Computed values

gaseous Rh(iPr-amd), name: (N,N'-diisopropylacetamidinato)rhodium
functional: ωB97M-V//ωB97X-D3(BJ)
remark: a ground state's spin is unsure
Rh 5s share of the extra electron's orbital in the relaxed anion: 71 %
N 2p share of the extra electron's orbital in the relaxed anion: 5 %
share of the extra electron's orbital in the relaxed anion that lies outside the free atoms' occupied shells: 18 %
root-mean-square radius of the extra electron's orbital in the relaxed anion: 2.6 Å

gaseous Rh(NMe2), name: (dimethylamido)rhodium
functional: ωB97M-V//ωB97X-D3(BJ)
remark: spin-contaminated
Rh 5s share of the extra electron's orbital in the relaxed anion: 75 %
Rh 4d share of the extra electron's orbital in the relaxed anion: 15 %
share of the extra electron's orbital in the relaxed anion that lies outside the free atoms' occupied shells: 6 %
root-mean-square radius of the extra electron's orbital in the relaxed anion: 2.4 Å

gaseous RhF, name: rhodium monofluoride
functional: ωB97M-V//ωB97X-D3(BJ)
remark: a ground state's spin is unsure
Rh 5s share of the extra electron's orbital in the relaxed anion: 73 %
F 2p share of the extra electron's orbital in the relaxed anion: 5 %
Rh 4d share of the extra electron's orbital in the relaxed anion: 4 %
share of the extra electron's orbital in the relaxed anion that lies outside the free atoms' occupied shells: 17 %
root-mean-square radius of the extra electron's orbital in the relaxed anion: 2.3 Å